Computed values

Task: estimate the HSE06 result for SrAuSn (space group P4/nmm, #129) (in the SrRhSn lattice).
Answer: N(E) within ~0.2 eV of E_F 0.486 states/eV per atom

Q: What does OFR2 give for SrZn3Ag2 (space group P6/mmm) (on the lattice of SrAu3Ag2)?
A: The N(E) within ~0.2 eV of E_F is 0.470 states/eV per atom.

Q: What does vdW-DF-cx give for Y3C (space group R-3c) (on the lattice of Y3O)?
A: The N(E) within ~0.2 eV of E_F is 1.289 states/eV per atom.

Task: estimate the r2SCAN+SOC result for NbW3 (space group Immm) (at 6 GPa).
Answer: N(E) within ~0.2 eV of E_F 0.363 states/eV per atom and avg. Fermi velocity v_F 7.735 10⁵ m/s

Task: estimate the r²SCAN result for Sc3AlN (space group Cmmm, #65).
Answer: N(E) within ~0.2 eV of E_F 0.535 states/eV per atom

Task: estimate the optB88-vdW result for TiCuAl6 (space group P4/mmm, #123).
Answer: N(E) within ~0.2 eV of E_F 0.535 states/eV per atom

Q: What does LDA give for Hf2CN (space group Pnnm, #58)?
A: The N(E) within ~0.2 eV of E_F is 0.326 states/eV per atom.

Q: What does rMS-RPBEl give for TaNi2B2 (space group I4/mmm, #139)?
A: The N(E) within ~0.2 eV of E_F is 0.566 states/eV per atom.

Task: estimate the HSE06 result for AlRuGa (space group Cmcm, #63) (in the MgRuGa lattice) (remark: doubtful: the average over energy may be far from the value at the Fermi level itself, and can even change the other way).
Answer: N(E) within ~0.2 eV of E_F 0.131 states/eV per atom

Q: What does LDA give for NbRhCu4 (space group F-43m, #216) (P = 3 GPa)?
A: The N(E) within ~0.2 eV of E_F is 0.308 states/eV per atom.

Task: estimate the SOGGA result for Nb3MoRu2 (space group Cmmm, #65) ((001)-plane biaxial strain: +0.75%).
Answer: N(E) within ~0.2 eV of E_F 0.737 states/eV per atom, energy relative to the unstrained structure 1.854 meV/atom and mean in-plane normal stress in the tension-positive convention 2.921 GPa

Q: What does r2SCAN+D4 give for antiperovskite La3InO (+1.5% strain applied along the [110] axis)?
A: The N(E) within ~0.2 eV of E_F is 0.588 states/eV per atom, the energy relative to the unstrained structure is 1.821 meV/atom and the uniaxial stress (+ tensile, − compressive) is 1.450 GPa.

Task: estimate the HISS result for TiIrRuSn (space group I-4m2, #119).
Answer: N(E) within ~0.2 eV of E_F 0.222 states/eV per atom and avg. Fermi velocity v_F 7.811 10⁵ m/s

Q: What does LDA give for In2CoNiSb2 (space group R3m, #160) ((10-10)-plane biaxial strain: +1%)?
A: The N(E) within ~0.2 eV of E_F is 0.410 states/eV per atom.

Task: estimate the PBEsol result for Hf2AlC (space group R-3m) (on the lattice of Hf2GaC).
Answer: N(E) within ~0.2 eV of E_F 0.281 states/eV per atom and avg. Fermi velocity v_F 5.903 10⁵ m/s

Q: What does r2SCAN+D3(BJ) give for Ti2TaS5Se (space group P3m1, #156) (P = 1.5 GPa)?
A: The N(E) within ~0.2 eV of E_F is 0.311 states/eV per atom.

Q: What does PBEsol give for MgPd5As (space group P4/mmm, #123)?
A: The N(E) within ~0.2 eV of E_F is 0.380 states/eV per atom.

Q: What does AM05 give for W6IrNi (space group Pm-3, #200) (in the Nb6IrNi lattice)?
A: The N(E) within ~0.2 eV of E_F is 1.306 states/eV per atom.

Task: estimate the TASK result for VRh (space group Cmmm, #65).
Answer: N(E) within ~0.2 eV of E_F 0.572 states/eV per atom and avg. Fermi velocity v_F 3.280 10⁵ m/s

Task: estimate the SCAN result for Y2Ga (space group I4/mmm, #139).
Answer: N(E) within ~0.2 eV of E_F 0.818 states/eV per atom and avg. Fermi velocity v_F 3.043 10⁵ m/s

Task: estimate the HSEsol result for Ba2ZrNbO6 (space group Fm-3m, #225) (P = 2 GPa).
Answer: N(E) within ~0.2 eV of E_F 0.188 states/eV per atom

Task: estimate the WC result for TiAl3-type TaPd3 (+3.6% strain applied along the [100] axis).
Answer: N(E) within ~0.2 eV of E_F 0.382 states/eV per atom and avg. Fermi velocity v_F 5.080 10⁵ m/s

Task: estimate the LDA result for SrLa (space group P4/nmm, #129) (in the CaLa lattice).
Answer: N(E) within ~0.2 eV of E_F 1.171 states/eV per atom

Q: What does HISS give for Nb2Mn (space group I4/mcm, #140)?
A: The N(E) within ~0.2 eV of E_F is 0.588 states/eV per atom, the spin polarisation near the Fermi level is 20.56 % and the largest atomic spin magnetic moment is 3.691 μ_B.

Q: What does vdW-DF2 give for Co2Fe (space group C2/c, #15) (uniaxially strained by +2.4% along [010], zero transverse strain)?
A: The N(E) within ~0.2 eV of E_F is 0.980 states/eV per atom, the spin polarisation near the Fermi level is -66.84 % and the largest atomic spin magnetic moment is 2.594 μ_B.

Q: What does r²SCAN give for HfTaZnGa (space group I-4m2)?
A: The N(E) within ~0.2 eV of E_F is 0.500 states/eV per atom and the avg. Fermi velocity v_F is 5.141 10⁵ m/s.

Task: estimate the r²SCAN result for TaZnRhAl (space group F-43m).
Answer: N(E) within ~0.2 eV of E_F 0.533 states/eV per atom, avg. Fermi velocity v_F 4.007 10⁵ m/s, Drude plasma energy ħω_p averaged over directions 4.280 eV and ⟨ρλ⟩ (orientational average) 11.64 10⁻¹⁶ Ω m²

Task: estimate the SCAN result for HfZrMoGa (space group P4mm, #99).
Answer: N(E) within ~0.2 eV of E_F 0.579 states/eV per atom and avg. Fermi velocity v_F 4.212 10⁵ m/s

Task: estimate the r2SCAN+D3(BJ)-ATM result for Ta2SiP (space group P4mm, #99).
Answer: N(E) within ~0.2 eV of E_F 0.451 states/eV per atom, avg. Fermi velocity v_F 4.753 10⁵ m/s, Drude plasma energy ħω_p averaged over directions 4.574 eV, Drude ħω_p (ab-plane component) 5.189 eV, intraband plasma frequency ω_p (E ∥ c) 2.985 eV and ⟨ρλ⟩ (orientational average) 13.36 10⁻¹⁶ Ω m²

Q: What does vdW-DF3-opt2 give for YZr2N3 (space group P-3m1, #164)?
A: The N(E) within ~0.2 eV of E_F is 0.274 states/eV per atom.

Task: estimate the r²SCAN result for Y2Co2Cu (space group Immm, #71) (in the Y2Ir2Cu lattice).
Answer: N(E) within ~0.2 eV of E_F 0.884 states/eV per atom, spin polarisation near the Fermi level -41.44 % and largest atomic spin magnetic moment 1.498 μ_B

Task: estimate the HSE06+D3(BJ) result for titanium(I) fluoride (space group R-3m, #166) (P = 1.5 GPa).
Answer: N(E) within ~0.2 eV of E_F 0.208 states/eV per atom and avg. Fermi velocity v_F 1.390 10⁵ m/s